Calculated properties

W5Ge3 in I4/mcm was studied in PET-OMAD-S (machine-learned potential), where its formation enthalpy equals 0.14 eV per atom. Within WC, tetragonal Ga<sub>3</sub>PSb<sub>2</sub> in I-4m2 is found to have a formation enthalpy of -0.16 eV per atom. Within DFT (r2SCAN), monoclinic Ni<sub>2</sub>PtCoSi<sub>4</sub> in Pm is found to have a formation enthalpy of -0.52 eV per atom. LiAuTe in Cmcm was studied in DFT-PBEsol, where its formation enthalpy equals -0.40 eV per atom. orthorhombic NbHfSrBaO<sub>6</sub> in Pmmm was studied in DFT (r2SCAN) (remark: doubtful: it includes the strain energy of another functional's geometry), where its formation enthalpy equals -3.36 eV per atom. ZnSnS3 in P3m1 (started as P3m1) was studied in LAK (remark: doubtful: it includes the strain energy of another functional's geometry), where its formation enthalpy equals -0.62 eV per atom. Within DFT (r2SCAN), tetragonal ordered Sc<sub>0.5</sub>In<sub>0.5</sub>N in P4/mmm is found to have a formation enthalpy of -1.00 eV per atom. HfTiSi2 in P21/m was studied in DFT-PBEsol (remark: doubtful: it includes the strain energy of another functional's geometry), where its formation enthalpy equals -0.85 eV per atom. NbSiC2 in P63mc was studied in LAK (remark: doubtful: it includes the strain energy of another functional's geometry), where its formation enthalpy equals 0.07 eV per atom. trigonal ordered InAs<sub>0.5</sub>Sb<sub>0.5</sub> in P3m1 was studied in MACE-MPA-0 (machine-learned potential), where its formation enthalpy equals -0.17 eV per atom. trigonal ordered In<sub>0.5</sub>Al<sub>0.5</sub>P<sub>0.5</sub>Sb<sub>0.5</sub> in P3m1 was studied in DFT (r2SCAN), where its formation enthalpy equals -0.35 eV per atom. Within WC, tetragonal Ti<sub>2</sub>BiNaO<sub>6</sub> in P4/mmm is found to have a formation enthalpy of -2.57 eV per atom. cubic PbHfO3 in Pm-3m was studied in DFT (r2SCAN), where its formation enthalpy equals -2.83 eV per atom. PdNiGe in P3m1 was studied in MACE-MPA-0 (machine-learned potential), where its formation enthalpy equals -0.31 eV per atom. half-Heusler CoZrSb in F-43m was studied in MACE-MPA-0 (machine-learned potential), where its formation enthalpy equals -0.71 eV per atom. Within DFT-PBEsol, monoclinic Nb<sub>2</sub>TaC<sub>3</sub> in Cm is found to have a formation enthalpy of -0.22 eV per atom. RhCo in P3m1 (P3m1 order with 38% unlike pairs) was studied in DFT-PBEsol, where its formation enthalpy equals 0.08 eV per atom. hexagonal Hf<sub>2</sub>N<sub>2</sub>S in P6<sub>3</sub>/mmc was studied in DFT-PBE, where its formation enthalpy equals -1.71 eV per atom. Within DFT (r2SCAN), monoclinic InB<sub>5</sub>As<sub>6</sub> in Cm (remark: doubtful: it includes the strain energy of another functional's geometry) is found to have a formation enthalpy of 0.05 eV per atom. cubic ordered InAs<sub>0.75</sub>P<sub>0.25</sub> in P-43m was studied in DFT (LDA), where its formation enthalpy equals -0.21 eV per atom. In experiments on InS (Pnnm), the formation enthalpy is -0.7157 eV/atom (298.15 K). InS in P63mc was studied in DFT (r2SCAN), where its formation enthalpy equals -0.40 eV per atom. Hf2V in P-6m2 was studied in SevenNet-0 (machine-learned potential), where its formation enthalpy equals 0.24 eV per atom. Within rev-vdW-DF2, trigonal AlGa<sub>5</sub>As<sub>6</sub> in P3m1 is found to have a formation enthalpy of -0.34 eV per atom. monoclinic SnHfSe<sub>4</sub> in Cm was studied in AM05 (remark: doubtful: it includes the strain energy of another functional's geometry), where its formation enthalpy equals -0.62 eV per atom. hexagonal ZnSiN<sub>2</sub> in P-6m2 was studied in SevenNet-0 (machine-learned potential), where its formation enthalpy equals -0.07 eV per atom. rhombohedral ordered In<sub>0.4</sub>Ga<sub>0.2</sub>Al<sub>0.4</sub>As in R3m was studied in PBEsol+D3 (remark: doubtful: it includes the strain energy of another functional's geometry), where its formation enthalpy equals -0.31 eV per atom. orthorhombic VCrO<sub>4</sub> in Cmmm was studied in DFT (LDA), where its formation enthalpy equals -2.51 eV per atom. Within DFT-PBE, monoclinic TaAs<sub>2</sub> in C2/m is found to have a formation enthalpy of -0.48 eV per atom. PbTiO2Se in Pmm2 was studied in DFT-PBEsol, where its formation enthalpy equals -1.72 eV per atom. cubic Al<sub>2</sub>FeZr<sub>3</sub>C in Fd-3m was studied in DFT-PBE, where its formation enthalpy equals -0.59 eV per atom. Within DFT (LDA), tetragonal SnCdO<sub>2</sub> in P4/nmm (remark: doubtful: it includes the strain energy of another functional's geometry) is found to have a formation enthalpy of -0.95 eV per atom. Within rev-vdW-DF2, tetragonal Sn<sub>8</sub>CoRu in I-4c2 is found to have a formation enthalpy of -0.10 eV per atom.